WO3 in P21/c, Ru on W's site; DD-RSH-CAM (remark: less sure for a partly filled d or f shell; a charge may not be stable); transition level above valence band (+2/+1) 0.04 eV